DFT results

MACE-MPA-0 (machine-learned potential) gives Ni₉AlSn₂ in P4/mmm a shear modulus (Hill average) of 79.79 GPa, a Young's modulus (Hill average) of 207.0 GPa, an elastic constant C11 of 247.6 GPa, an elastic constant C12 of 132.7 GPa, an elastic constant C13 of 136.7 GPa and an elastic constant C33 of 225.1 GPa.